Calculated properties

Calculations on a (111)-oriented surface of HfIr$_3$ (space group No. 221) with DFT-r2SCAN yield a surface energy of 2.67 J/m2.